compound; system; theory; remark; C_Q(¹⁷O) [MHz]
amorphous InGaZnO4; "O atom (bonded to 2 In, 1 Ga and 1 Zn; 2.74 Å from the defect) at interstitial H (charge -1; as H on metal; nearest metals In at 1.9 Å, In at 1.9 Å, Ga at 2.8 Å, Ga at 2.8 Å and Zn at 3.2 Å)"; LAK on r2SCAN geometries; "such values missed their lab check; a learned potential made the glass; usually not the lowest form at this charge; includes a lasting rearrangement of the glass"; -2.31